a free-standing (111) film of 5 cation layers cut from monoclinic (P21/c) ZrO2, with 3 HCl taken up on each face per 49 Å² cell by r2SCAN+rVV10 (remark: not checked against measurements; sensitive to the arrangement of H) → ΔIP vs. bare film (bulk VBM reference, mean of both surfaces) 1.86 eV
antipolar Pbca Hf$_{0.5}$Zr$_{0.5}$O$_{2}$ (100) slab in vacuum (6 cation layers), indexing cell: 10.0 × 5.2 × 5.1 Å, cation order: alternating Hf/Zr planes, HF coverage: 2 per 27 Å² cell on each face by one-shot HSE06 on r2SCAN+rVV10 orbitals and geometries (remark: not checked against measurements; the bare film is only metastable; sensitive to the arrangement of H) → ΔIP vs. bare film (bulk VBM reference, mean of both surfaces) 0.21 eV